First-principles data

PdPtGeSi in Pmc2$_1$, (010)-oriented surface, 12.2 Å film
functional: r2SCAN+SOC
remark: doubtful
density of electronic states g(E) within roughly 0.2 eV on either side of the Fermi level: 0.366 states/eV per atom

PbZnSc$_2$ in P4/mmm, (110)-oriented surface, 9.8 Å film
functional: DFT-LDA
density of electronic states g(E) within roughly 0.2 eV on either side of the Fermi level: 1.111 states/eV per atom

TiGeSi in C2/c
functional: DFT (PBE)
density of electronic states g(E) within roughly 0.2 eV on either side of the Fermi level: 0.358 states/eV per atom

Nb$_2$CN in R$\bar{3}$m, (10$\bar{1}$0)-oriented surface, 5.4 Å film
functional: DFT (PBEsol)
density of electronic states g(E) within roughly 0.2 eV on either side of the Fermi level: 0.464 states/eV per atom

NiCoB$_2$ in Pmn2$_1$, (100)-oriented surface, 5.9 Å film
functional: DFT-LDA
density of electronic states g(E) within roughly 0.2 eV on either side of the Fermi level: 0.614 states/eV per atom

PtPdSi2 in Pmn21
functional: DFT (PBE)
density of electronic states g(E) within roughly 0.2 eV on either side of the Fermi level: 0.228 states/eV per atom

CuIr in P4/mmm, (110)-oriented surface, 11.3 Å film
functional: DFT (PBE)
density of electronic states g(E) within roughly 0.2 eV on either side of the Fermi level: 1.696 states/eV per atom

CoSn$_2$ (cobalt distannide) in I4/mcm, (101)-oriented surface, 4.1 Å film
functional: DFT-LDA
density of electronic states g(E) within roughly 0.2 eV on either side of the Fermi level: 1.020 states/eV per atom

AlInNSb in P3m1, (11$\bar{2}$0)-oriented surface, 5.8 Å film
functional: DFT (PBE)
remark: doubtful
density of electronic states g(E) within roughly 0.2 eV on either side of the Fermi level: 0.094 states/eV per atom

ordered Zr$_{0.5}$Ti$_{0.5}$Si$_2$ in C2/m, (110)-oriented surface, 10.5 Å film
functional: DFT-LDA
density of electronic states g(E) within roughly 0.2 eV on either side of the Fermi level: 0.424 states/eV per atom

Mo$_6$C$_5$ in C2/m, (110)-oriented surface, 8.9 Å film
functional: r2SCAN meta-GGA
density of electronic states g(E) within roughly 0.2 eV on either side of the Fermi level: 0.432 states/eV per atom

Mo2CoS4 in C2/m, (001) surface, 10.8 Å film
functional: r2SCAN meta-GGA
density of electronic states g(E) within roughly 0.2 eV on either side of the Fermi level: 0.687 states/eV per atom

VOBr (vanadium(III) oxybromide) in Pmmn
functional: PBE+D3(BJ)
density of electronic states g(E) within roughly 0.2 eV on either side of the Fermi level: 0.777 states/eV per atom
DOS spin polarization near E$_F$: 100 %
maximum spin magnetic moment on a single atom: 1.882 Bohr magnetons

delta′-dititanium nitride, (001)-oriented surface, 8.8 Å film
functional: r2SCAN meta-GGA
density of electronic states g(E) within roughly 0.2 eV on either side of the Fermi level: 0.485 states/eV per atom

AlZr$_3$, (111)-oriented film, about 8 Å thick, with Tl for the outermost Al
functional: PBE+rVV10L
density of electronic states g(E) within roughly 0.2 eV on either side of the Fermi level: 1.698 states/eV per atom

4H-Ag in P63/mmc, (0001) surface, 4.7 Å film
functional: DFT-LDA
remark: doubtful
density of electronic states g(E) within roughly 0.2 eV on either side of the Fermi level: 0.296 states/eV per atom